Calculated properties

When Ge2Sb2SeSTe3 in Cm is calculated with DFT-PBE (remark: doubtful: it includes the strain energy of another functional's geometry), the ΔE_mix vs. Cm Ge2Sb2Se2Te3 and Cm Ge2Sb2S2Te3 is 0.220 meV/atom.